Within r²SCAN+rVV10, Co substituting for Mn in MnFeRh4Al2 (P4/mmm) (1 in 4) is found to have a density of states within about 0.4 eV of the Fermi energy of 0.232 states/eV per atom, a spin polarization P close to the Fermi level of 18.93 %, a net spin magnetic moment per cell of 34.1 μB and a max. atomic spin moment m_s of 3.898 μB. Within optB88-vdW, Pb substituting for Al in ScIn2AlN4 (R3m) (1 in 4) (remark: doubtful: it includes the strain energy of another functional's geometry) is found to have a substitution energy of 5.82 eV. Within r²SCAN+rVV10, a substitutional N impurity at the S site (NS) (site 2 of 3) in NbW2S3Te3 (Cm, #8) (1/9 substitution) is found to have an a of 13.80 Å, a cell parameter along the b axis of 3.395 Å, a cell parameter along the c axis of 10.47 Å, an average distance from the impurity site to the 3 nearest atoms of 1.994 Å and a lattice volume change on a per-atom basis of -0.626 %. A substitutional Te impurity at the Sn site (TeSn) in Sr2SnO4 (P42/ncm, #138) (1/4 substitution) was studied in r2SCAN meta-GGA (remark: doubtful), where its substitution energy equals 3.68 eV.